compound & symmetry & system & functional & result \\
\hline
Br2 O2 Sm1 Y1 & Imma, #74 & - & rVV10 & a-axis length 5.537 Å; lattice parameter b 5.564 Å; c-axis lattice parameter 16.21 Å; density ρ 5.732 g/cm3; mean NN distance 2.576 Å; d_min(Sm–first shell) 2.322 Å \\
Mg1 Pb3 Sn2 Te6 & C2/m, #12 & at 4 GPa & HSE06 & a-axis length 19.17 Å; lattice parameter b 4.387 Å; c-axis lattice parameter 8.806 Å; density ρ 7.616 g/cm3; mean NN distance 3.041 Å; d_min(Mg–first shell) 2.936 Å \\